Simulation summary

At the r²SCAN level, full-Heusler Rh2MnGe shows an ε″ (interband, 0.5 eV) of 19, an ε″ (interband, 0.75 eV) of 20, an ε″ (interband, 1 eV) of 17, an ε″ (interband, 1.25 eV) of 16, an ε″ (interband, 1.5 eV) of 17 and an ε″ (interband, 2 eV) of 16.
According to r²SCAN, BaAgSn3 (space group I4mm, tetragonal) has an ε″ (interband, 0.5 eV) of 39, an ε″ (interband, 0.75 eV) of 43, an ε″ (interband, 1 eV) of 31, an ε″ (interband, 1.25 eV) of 23, an ε″ (interband, 1.5 eV) of 24 and an ε″ (interband, 2 eV) of 21.
At the r²SCAN level, Sr2ZrNbO6 (space group Fm-3m, cubic) shows an ε″ (interband, 0.5 eV) of 0.46, an ε″ (interband, 0.75 eV) of 0.12, an ε″ (interband, 1 eV) of 0.04, an ε″ (interband, 1.25 eV) of 0.02, an ε″ (interband, 1.5 eV) of 0.01 and an ε″ (interband, 2 eV) of 0.00.
At the r²SCAN level, RhPt2Al4 (space group R-3m, rhombohedral) shows an ε″ (interband, 3 eV) of 7.0 and an ε″ (interband, 5 eV) of 8.0.